compound	case	theory	remark	net spin moment (charge state +1) [μB]	largest Hirshfeld spin of one atom, on Si (charge state +1) [μB]
N substituting for Si, plus added H, near the SiO2/Si(001) interface in structural model 3	depth in Si = 7.3 Å, relative to interface 1	HSE	one site in one model	1	0.42